Calculated properties

1. dissociation of adsorbed Ir(CH$_2$CHCH$_2$)(CO)$_3$ into adsorbed Ir(CH$_2$CHCH)(CO)$_3$ and H on O-precovered Ir(211) (7.7 O atoms per nm²), periodic surface cell of 1.82 square nanometres: harmonic transition-state theory on optB88-vdW//rev-vdW-DF2 (remark: the same calculation in rev-vdW-DF2 missed its lab check on clean surfaces' barriers; an adsorbed state may be short-lived; it may split as it lands; a lower path, on which other bonds change too, may exist; the path may rise further; only an estimate, as no saddle converged; may be too fast, as any rise to the separated fragments isn't counted) log10(k$_f$/s⁻¹) at 200 °C 3.1, log10(k$_f$/s⁻¹) at 300 °C 4.8, log10(k$_f$/s⁻¹) at 400 °C 5.9
2. the reaction CH3CH2OH* → CH3CH2O* + H* on Ru(0001) precovered with 2.5 acac per nm², 1.59 nm² cell, acac: acetylacetonate: harmonic transition-state theory on rev-vdW-DF2 (remark: this method missed its lab check on clean surfaces' barriers; the barrier may be too high, as the path starts above the reactants' lowest state) log10(k$_f$/s⁻¹) at 200 °C 5.6, log10(k$_f$/s⁻¹) at 300 °C 7.0, log10(k$_f$/s⁻¹) at 400 °C 8.0
3. CNH* → CN* + H*, Al/Cu-terminated θ-CuAl$_2$(101): harmonic transition-state theory on RPBE//rev-vdW-DF2 (remark: a much lower path may exist) log10(k$_f$/s⁻¹) at 200 °C 6.4, log10(k$_f$/s⁻¹) at 300 °C 7.8, log10(k$_f$/s⁻¹) at 400 °C 8.9, log10 of the reverse rate constant in s⁻¹ at 300 °C, per site at unit coverages 3.3
4. the reaction Si(CH3)(N(C(CH3)(NCH3))(CH3))* → SiN(C(CH3)(NCH3))(CH3)* + CH3* on Ni(111): harmonic transition-state theory on rev-vdW-DF2 (remark: this method missed its lab check on barriers) log10(k$_f$/s⁻¹) at 200 °C 1.3, log10(k$_f$/s⁻¹) at 300 °C 3.3, log10(k$_f$/s⁻¹) at 400 °C 4.8, log10 of the reverse rate constant in s⁻¹ at 300 °C, per site at unit coverages 5.9
5. step Al(C$_2$H$_5$)$_2$* → Al(C$_2$H$_5$)* + C$_2$H$_5$* on the (001) surface of η2-CuAl (b < c < a) with Al/Cu termination: harmonic transition-state theory on optB88-vdW//rev-vdW-DF2 (remark: the same calculation in rev-vdW-DF2 missed its lab check on barriers) log10(k$_f$/s⁻¹) at 200 °C 10.2, log10(k$_f$/s⁻¹) at 300 °C 10.7, log10(k$_f$/s⁻¹) at 400 °C 11.0, log10 of the reverse rate constant in s⁻¹ at 300 °C, per site at unit coverages 6.8
6. CF$_2$* dissociation to CF* + F* at the (110) surface of molybdenum: harmonic transition-state theory on r2SCAN+rVV10//rev-vdW-DF2 (remark: the same calculation in rev-vdW-DF2 missed its lab check on barriers; no saddle, as the path falls straight to the products) log10(k$_f$/s⁻¹) at 200 °C 12.3, log10(k$_f$/s⁻¹) at 300 °C 12.3, log10(k$_f$/s⁻¹) at 400 °C 12.4, log10 of the reverse rate constant in s⁻¹ at 300 °C, per site at unit coverages -9.6
7. the reaction SiH3CH3* → CH3* + SiH3* on Si-terminated C54-TiSi2(111) precovered with 3.7 N(CH3)2 per nm², 1.36 nm² cell: harmonic transition-state theory on RPBE//rev-vdW-DF2 (remark: the layer rearranges into a higher form than its reference, and a lower one may exist; the reactant is unbound in this method, so this means little) log10(k$_f$/s⁻¹) at 200 °C -14.4, log10(k$_f$/s⁻¹) at 300 °C -10.1, log10(k$_f$/s⁻¹) at 400 °C -7.1
8. surface reaction Al(C$_2$H$_5$)$_2$(acac)(ads) → Al(C$_2$H$_5$)$_2$(ads) + acac(ads) on Al/Ru-terminated RuAl(110), acac: acetylacetonate: harmonic transition-state theory on rev-vdW-DF2 (remark: this method missed its lab check on barriers) log10(k$_f$/s⁻¹) at 200 °C 6.7, log10(k$_f$/s⁻¹) at 300 °C 7.9, log10(k$_f$/s⁻¹) at 400 °C 8.8, log10 of the reverse rate constant in s⁻¹ at 300 °C, per site at unit coverages 12.3, base-10 logarithm of the reactive sticking coefficient at 300 °C 0.0
9. the reaction H2* + Cl* → HCl* + H* on Al/Ir-terminated IrAl(110) precovered with 7.8 Cl per nm², 1.02 nm² cell: harmonic transition-state theory on optB88-vdW//rev-vdW-DF2 (remark: the same calculation in rev-vdW-DF2 missed its lab check on clean surfaces' barriers; the layer rearranges into a higher form than its reference, and a lower one may exist) base-10 logarithm of the per-site forward rate constant in s⁻¹ at 200 °C and unit coverages -2.1, base-10 logarithm of the per-site forward rate constant in s⁻¹ at 300 °C and unit coverages -0.2, base-10 logarithm of the per-site forward rate constant in s⁻¹ at 400 °C and unit coverages 1.1, log10 of the reverse rate constant in s⁻¹ at 300 °C, per site at unit coverages -1.7
10. splitting of surface-bound MoO$_2$Cl$_2$ into adsorbed MoO$_2$Cl and one chlorine adatom on the silicon-terminated (112) face of tetragonal MoSi$_2$ precovered with 5.6 iodine atoms per square nanometer, periodic surface cell of 1.24 square nanometres: harmonic transition-state theory on r2SCAN+rVV10//rev-vdW-DF2 (remark: the same calculation in rev-vdW-DF2 missed its lab check on clean surfaces' barriers; the surface itself rearranges; the layer rearranges into a higher form than its reference, and a lower one may exist; the search may have missed a lower arrangement of the layer; only an estimate, as no saddle converged; may be too fast, as any rise to the separated fragments isn't counted; further bonds break past the saddle) log10(k$_f$/s⁻¹) at 200 °C 7.0, log10(k$_f$/s⁻¹) at 300 °C 8.1, log10(k$_f$/s⁻¹) at 400 °C 8.8, log10(reaction probability per collision from the gas) at 300 °C, site blocking by the layer ignored 0.0
11. the reaction cyclo[C(CH2CH3)CH2CH2CHCH]* → EtCpH* + H* on Al-terminated Ni2Al3(10-11), EtCpH: 1-ethylcyclopentadiene: harmonic transition-state theory on RPBE//rev-vdW-DF2 log10(k$_f$/s⁻¹) at 200 °C 2.2, log10(k$_f$/s⁻¹) at 300 °C 4.2, log10(k$_f$/s⁻¹) at 400 °C 5.5, log10 of the reverse rate constant in s⁻¹ at 300 °C, per site at unit coverages 3.1
12. reaction Ni(cyclo[CCHCHCHCH])* → Ni* + cyclo[CCHCHCHCH]* on Ni-terminated δ-Ni2Si(100) (axes b < a < c): harmonic transition-state theory on r2SCAN+rVV10//rev-vdW-DF2 (remark: the same calculation in rev-vdW-DF2 missed its lab check on barriers; an adsorbate's ring lies on the surface, and has nearly left its metal; the saddle has no imaginary mode on a rigid slab) log10(k$_f$/s⁻¹) at 200 °C 4.0, log10(k$_f$/s⁻¹) at 300 °C 5.4, log10(k$_f$/s⁻¹) at 400 °C 6.5
13. the reaction CFO* → CO* + F* on Rh(100): harmonic transition-state theory on optB88-vdW//rev-vdW-DF2 (remark: the same calculation in rev-vdW-DF2 missed its lab check on barriers; the saddle is mainly another motion than the bond's breaking) log10(k$_f$/s⁻¹) at 200 °C 8.9, log10(k$_f$/s⁻¹) at 300 °C 9.8, log10(k$_f$/s⁻¹) at 400 °C 10.4, log10 of the reverse rate constant in s⁻¹ at 300 °C, per site at unit coverages 1.0
14. the reaction MoBr4* → MoBr3* + Br* on Si-terminated Mo3Si(110) precovered with 7.4 CH3 per nm², 1.35 nm² cell: harmonic transition-state theory on r2SCAN+rVV10//rev-vdW-DF2 (remark: the same calculation in rev-vdW-DF2 missed its lab check on clean surfaces' barriers; the layer has a lower arrangement that the search missed; the barrier may be far too high, as the top wasn't joined to the reactant; no saddle, as the path falls straight to the products; may be too fast, as any rise to the separated fragments isn't counted) log10(k$_f$/s⁻¹) at 200 °C 1.5, log10(k$_f$/s⁻¹) at 300 °C 2.9, log10(k$_f$/s⁻¹) at 400 °C 3.8
15. the reaction Al(N(CH3)2)* → Al* + N(CH3)2* on Al/Rh-terminated RhAl(110) precovered with 5.9 P per nm², 1.01 nm² cell: harmonic transition-state theory on r2SCAN+rVV10//rev-vdW-DF2 (remark: the same calculation in rev-vdW-DF2 missed its lab check on clean surfaces' barriers; the surface itself rearranges; the barrier may be too high, as the path starts above the reactants' lowest state) log10(k$_f$/s⁻¹) at 200 °C -1.1, log10(k$_f$/s⁻¹) at 300 °C 1.5, log10(k$_f$/s⁻¹) at 400 °C 3.3, log10 of the reverse rate constant in s⁻¹ at 300 °C, per site at unit coverages 10.8
16. loss of one F atom from adsorbed HfNF$_3$ to the Hf/N-terminated HfN(100) surface, leaving HfNF$_2$* and F*: harmonic transition-state theory on RPBE//rev-vdW-DF2 log10(k$_f$/s⁻¹) at 200 °C 0.0, log10(k$_f$/s⁻¹) at 300 °C 2.2, log10(k$_f$/s⁻¹) at 400 °C 3.8, log10 of the reverse rate constant in s⁻¹ at 300 °C, per site at unit coverages 5.7
17. the reaction NH* + O* → OH* + N* on Al-terminated D023-ZrAl3(110): harmonic transition-state theory on rev-vdW-DF2 (remark: this method missed its lab check on barriers) base-10 logarithm of the per-site forward rate constant in s⁻¹ at 200 °C and unit coverages -0.7, base-10 logarithm of the per-site forward rate constant in s⁻¹ at 300 °C and unit coverages 1.7, base-10 logarithm of the per-site forward rate constant in s⁻¹ at 400 °C and unit coverages 3.3, log10 of the reverse rate constant in s⁻¹ at 300 °C, per site at unit coverages 7.2
18. SiHCl$_3$(ads) → SiCl$_3$(ads) + H(ads) on Si-terminated CoSi$_2$(111), iPr-dad-precovered at 0.7 nm⁻², 1.49 nm² cell, iPr-dad: 1,4-diisopropyl-1,4-diazabutadiene: harmonic transition-state theory on rev-vdW-DF2 (remark: this method missed its lab check on clean surfaces' barriers; DFT didn't follow the whole path; may be too fast, as any rise to the separated fragments isn't counted) log10(k$_f$/s⁻¹) at 200 °C 7.4, log10(k$_f$/s⁻¹) at 300 °C 8.2, log10(k$_f$/s⁻¹) at 400 °C 8.8, log10(reaction probability per collision from the gas) at 300 °C, site blocking by the layer ignored -3.5
19. bond cleavage in CHOH* yielding HCO* + H* on ε-TaN(10$\bar{1}$1) terminated by N atoms: harmonic transition-state theory on RPBE//rev-vdW-DF2 log10(k$_f$/s⁻¹) at 200 °C 6.7, log10(k$_f$/s⁻¹) at 300 °C 7.7, log10(k$_f$/s⁻¹) at 400 °C 8.5, log10 of the reverse rate constant in s⁻¹ at 300 °C, per site at unit coverages -8.1
20. acac* + CH$_3$CH$_2$OH* → Hacac* + CH$_3$CH$_2$O* on Pt(111), Hacac: acetylacetone (enol), acac: acetylacetonate: harmonic transition-state theory on rev-vdW-DF2 (remark: this method missed its lab check on barriers) base-10 logarithm of the per-site forward rate constant in s⁻¹ at 200 °C and unit coverages 10.3, base-10 logarithm of the per-site forward rate constant in s⁻¹ at 300 °C and unit coverages 10.7, base-10 logarithm of the per-site forward rate constant in s⁻¹ at 400 °C and unit coverages 10.9, log10 of the reverse rate constant in s⁻¹ at 300 °C, per site at unit coverages 13.1
21. decomposition of adsorbed MoP(PF$_3$) to adsorbed MoP and PF$_3$ over the Mo/N-terminated (001) surface of β-Mo$_2$N: harmonic transition-state theory on rev-vdW-DF2 (remark: this method missed its lab check on barriers; an earlier saddle may be higher; further bonds break past the saddle) log10(k$_f$/s⁻¹) at 200 °C 7.5, log10(k$_f$/s⁻¹) at 300 °C 8.4, log10(k$_f$/s⁻¹) at 400 °C 9.1, log10 of the reverse rate constant in s⁻¹ at 300 °C, per site at unit coverages 11.1
22. elementary step NbBr$_5$* → NbBr$_4$* + Br* on the Si termination of NbSi$_2$(10$\bar{1}$2) at 9.8 nm⁻² H precoverage, periodic surface cell of 1.53 square nanometres: harmonic transition-state theory on optB88-vdW//rev-vdW-DF2 (remark: the same calculation in rev-vdW-DF2 missed its lab check on clean surfaces' barriers; the surface itself rearranges; the layer rearranges into a higher form than its reference, and a lower one may exist; it may split as it lands; may be too fast, as any rise to the separated fragments isn't counted) log10(k$_f$/s⁻¹) at 200 °C 11.6, log10(k$_f$/s⁻¹) at 300 °C 11.8, log10(k$_f$/s⁻¹) at 400 °C 11.9